| Formula | Space group | Functional | Result | lab value |
|---|---|---|---|---|
| spinel nickel germanate | - | r2SCAN | density 6.07 g/cm³; cohesive energy 5.01 eV/atom | - |
| SiTe2 (silicon ditelluride) | I-43m | r2SCAN | density 3.63 g/cm³; energy above competing phases 38 meV/atom; cohesive energy 3.14 eV/atom | SiTe2 (CdI2 type, P-3m1): density 4.39 g/cm³ (pycnometry) |